aqueous equilibrium [CuF3(H2O)3]⁻ + F⁻ ⇌ [CuF4(H2O)]²⁻ + 2 H2O by PBE0-D3(BJ)/SMD//B3LYP-D4 with 12 explicit outer waters (remark: the same calculation in ωB97M-V/SMD missed its lab check; the method's mean absolute error on like measurements is 2.2 log units) => log10 of the stability constant at 25 °C -1.0
hcp Ru(0001) / 1 atomic plane of bcc Ta(110) / hcp Ru(0001) junction, bottom-up layer order, 11:9:11 surface meshes in the common cell, largest strain 0.1%, in-plane misorientation of close-packed rows 5° between layers 1 and 2 and 5° between layers 2 and 3 by r2SCAN (remark: an idealized interface) => areal Bader charge density of the bottom Ru -5.5 e/nm², areal Bader charge density of the Ta 11.1 e/nm², areal Bader charge density of the top Ru -5.5 e/nm²
gas-phase reaction ScCl3(C2H4) → ScCl3 + C2H4 by CCSD(T)//PBE0-D3(BJ) (remark: not checked against measurements) => BDE_298 84.0 kJ mol⁻¹
aqueous half-reaction [Au(OH)3(H2O)] + 2 H⁺ + 2 e⁻ ⇌ [Au(OH)(H2O)] + 2 H2O by PBE0-D3(BJ)/SMD//B3LYP-D4 with no outer waters (remark: the same calculation in ωB97M-V/SMD missed its lab check; the method's mean absolute error on like measurements is 0.38 V) => standard electrode potential relative to the standard hydrogen electrode (SHE) 1.30 V
gas-phase dissociative ionization e⁻ + AlMe2I → AlMeI⁺ + CH3 + 2 e⁻ by PBE0-D3(BJ)//ωB97X-D3(BJ) (remark: not checked against measurements) => thermochemical threshold E_th(0 K) 10.11 eV
C on Si's site near the interface of SiO2 on 4H-SiC(1-100), 2.8 Å into the 4H-SiC from interface 1, at a site bonded to 4 C by HSE06 (remark: one site in one model) => net spin polarization N↑ − N↓ in charge state 0 0.00 μB, distance from the C atom to its nearest bonded neighbour, C, charge state 0 1.666 Å, IAO atomic charge of C for the defect in charge state 0 0.09 e
gas-phase ion-pair formation e⁻ + BH2(NMe3) → BH(NMe3)⁺ + H⁻ + e⁻ by CCSD(T)//ωB97X-D3(BJ) (remark: not checked against measurements) => thermochemical threshold E_th(0 K) 9.07 eV
SiIOC(CH3)(CHC(CH3)(O))* → acac* + SiI* on Co/Si-terminated CoSi(100), acac: acetylacetonate by harmonic transition-state theory on RPBE//rev-vdW-DF2 (remark: the saddle has no imaginary mode on a rigid slab; close to its periodic image, so may depend on the cell's size; the barrier may be too low, as DFT didn't follow the whole path) => log10 of the reverse rate coefficient in s⁻¹ per surface site at 300 °C, for unit coverages of the reacting species 5.7